Computed values

Si(110), with one H on each top Si atom, etch step (*Si)(*SiH)2Si• + Br2(g) → (*Si)(*SiH)2SiBr + Br(g) (the dangling bond taking Br from Br2), 1.25 nm² cell; r2SCAN+rVV10; Δμ$_⊥$ per cell (outward positive, post-step minus pre-step surface, any gas product gone): -0.11 e Å